DFT results

| Compound | Symmetry | Case | Functional | Remark | Defect formation enthalpy ΔH<sub>f</sub> [eV] |
|---|---|---|---|---|---|
| ZnRhRuTi | #99 | neutral vacancy on the Ti sublattice, relative to the pure elements, supercell of 32 atoms | r2SCAN+D3(BJ) | - | 5.18 |
| AgTlSn2Cl6 | P1 | neutral silver-on-tin antisite (Ag(Sn)) (6-fold site), 30-atom cell, μi = μi(pure element) | DFT (PBEsol) | - | 1.96 |
| MgNiSi | I4/mmm | neutral Si-on-Mg antisite, 30-atom cell, from the pure elements | BEEF-vdW | doubtful: it includes the strain energy of another functional's geometry | 0.80 |
| SnSi<sub>6</sub>C<sub>7</sub> | #146 | neutral vacancy on the Si sublattice (site 2 of 2), relative to the pure elements, supercell of 28 atoms | DFT (PBEsol) | - | 8.08 |